Computed values

Q: What does PBEsol+DMFT give for La2Ru3Co (R-3m)?
A: The maximum PM-phase persistent d-shell moment is 0.618 μB, the maximum equal-time d-shell moment is 1.577 μB and the mass enhancement m*/m is 1.553.

Q: What does HSE06 give for La4Lu3ScO12 (P-1)?
A: The theoretical energy gap is 6.14 eV.

Q: What does r2SCAN give for cubic Fr₂KYI₆ (#225) (in the unit cell of Fr₂KYBr₆)?
A: The static dielectric constant ε0 is 7.4.

Q: What does PBEsol give for triclinic K₂Ca₂I₅Br (#1)?
A: The static dielectric constant ε0 is 6.1.

Q: What does r2SCAN give for orthorhombic CuMg₃Zn₂ (#38)?
A: The a-axis lattice constant is 4.321 Å, the b-axis lattice constant is 8.356 Å, the unit cell dimension c is 5.843 Å, the calculated density is 4.206 g/cm³, the mean nearest-neighbor separation is 2.624 Å and the mean Cu–neighbor distance (12 nearest neighbors) is 2.912 Å.

Q: What does PBEsol give for orthorhombic InSbO₃ (#33)?
A: The isotropic aggregate VS is 1.925 km/s and the elastic Debye temperature θD is 242.0 K.

Q: What does PBEsol give for tetragonal SrNiRuGe₂ (#119) ((001) biaxial strain, ε = -3%)?
A: The DOS near EF (about ±0.2 eV) is 0.364 states/eV per atom, the energy relative to the unstrained structure is 17.83 meV per atom and the half-trace of the in-plane stress tensor (compression negative) is -5.165 GPa.

Q: What does PBEsol give for Ba8Sb3P (Amm2)?
A: The max. Γ phonon freq. (computed cell) is 162.0 cm-1.

Task: estimate the HSEsol+SOC result for tetragonal Nb₂Ru₃ (#139).
Answer: volume 15.1 Å^3/atom

Q: What does LAK give for Ba2ZrTiN4 (P4mm)?
A: The hole effective mass (harmonic mean over directions) is 0.616 m0.

Q: What does rVV10 give for monoclinic Sb₄TeSe₅ (#8)?
A: The volume is 29.3 Å^3/atom.

Task: estimate the r2SCAN result for rhombohedral BaBiAsB₂O₇ (#146).
Answer: static dielectric constant ε0 12.5

Task: estimate the r2SCAN result for rhombohedral CsLaTe₂ (#160) (+1.2% strain applied along the [112̄0] axis).
Answer: theoretical Eg^dir 2.500 eV

Q: What does rVV10 give for rhombohedral HfPt₂Se₆ (#148) (remark: without LO-TO splitting)?
A: The top zone-centre optical mode is 212 cm-1.

Q: What does BEEF-vdW give for SrCaRh3Mg (R3m) (remark: doubtful: the average over energy may be far from the value at the Fermi level itself, and can even change the other way)?
A: The DOS near EF (about ±0.4 eV) is 0.952 states/eV per atom.

Q: What does HSE06+D3(BJ) give for Mo3S2SeTe3 (Cm) (at 6 GPa)?
A: The theoretical Eg^dir is 1.327 eV.

Q: What does PET-OMat-S (machine-learned potential) give for Ti3NbCu2 (P4/mmm)?
A: The single-crystal elastic constant C44 is 48.40 GPa and the VRH Poisson's ratio is 0.412.

Task: estimate the BEEF-vdW result for Pt3TeSSe4 (Cm) (remark: doubtful: it relaxed to a cell whose proportions differ from the given one's by over 8%).
Answer: volume 24.6 Å^3/atom

Q: What does r2SCAN give for monoclinic BiSbO₄ (#8)?
A: The lowest zone-center optical phonon frequency (negative if imaginary) is 103.6 cm-1, the average ε∞ is 4.420 and the direction-averaged n(0) is 2.103.

Task: estimate the PBEsol result for SrLuCo4Ge4 (Cmmm).
Answer: bulk modulus B 122 GPa

Q: What does HSE03 give for orthorhombic Rb₃AuI₂ (#71)?
A: The theoretical energy gap is 3.68 eV.

Task: estimate the LDA result for monoclinic Ge₅C₃ (#8) ((001) biaxial strain, ε = -1%).
Answer: DOS near EF (about ±0.2 eV) 0.111 states/eV per atom, energy relative to the unstrained structure 2.236 meV per atom and half-trace of the in-plane stress tensor (compression negative) -2.291 GPa

Q: What does rVV10 give for trigonal HfMoSe₃Te (#156)?
A: The volume is 24.7 Å^3/atom.

Q: What does r2SCAN give for orthorhombic W₃TiC₄ (#25)?
A: The bulk resistivity at room temperature is 71.8 μΩ-cm.

Q: What does PET-OMat-S (machine-learned potential) give for monoclinic Cd₄MgZnSe₅Te (#8) ((001) biaxial strain, ε = -1%)?
A: The volume is 29.1 Å^3/atom.

Task: estimate the optB86b-vdW result for rhombohedral Sc₂CO (#166) (remark: doubtful: it includes the strain energy of another functional's geometry).
Answer: heat of formation -1.97 eV atom⁻¹

Q: What does PBEsol give for orthorhombic B₂NP (#31)?
A: The lowest zone-center optical phonon frequency (negative if imaginary) is 212.6 cm-1.

Q: What does PBEsol give for Zr2SiN (R-3m) (on the lattice of Zr2AlN)?
A: The theoretical energy gap is 0.00 eV.

Q: What does optPBE-vdW give for rhombohedral graphite (C) (R-3m)?
A: The lowest zone-center optical phonon frequency (negative if imaginary) is 852.8 cm-1.

Task: estimate the HSE06 result for trigonal CaMg₂As₂ (#164).
Answer: theoretical energy gap 1.86 eV

Task: estimate the EAM (force field) result for hexagonal Ti₂WCu₆ (#191) (remark: without LO-TO splitting).
Answer: top zone-centre optical mode 257 cm-1

Task: estimate the HSE06 result for orthorhombic Fr₂CsRbPt₂H₄ (#38).
Answer: heat of formation -0.32 eV atom⁻¹